| Crystal | Space group | Case | Theory | Longest F bond length in the first coordination shell [angstrom] | ⟨ε⊥⟩ [%] |
|---|---|---|---|---|---|
| Ag1 F6 Rb2 Tl1 | No. 12 | +1% [100] uniaxial strain | HSE06 | 2.472 | -0.372 |